crystal & symmetry & case & functional & average magnetic entropy change between 30 and 60 K for a field change of 5 T [J/(kg K)] & peak magnetocaloric entropy change per unit mass in an applied field of 5 T [J/(kg K)] & Curie temperature from Monte Carlo simulations [K] \\
\hline
EuLiN & P42/mmc & low: 30, high: 60, field: 5 & UppASD & 6.9 & 17.1 & 83 \\